Simulation summary

According to r²SCAN+rVV10, ScGdRb2O4 (space group P2/m, monoclinic) has a mean atomic volume of 16.0 Å^3/atom. At the r²SCAN level, Cr7FeN8 (space group P2/m, monoclinic) shows a formation energy of -0.75 eV/atom.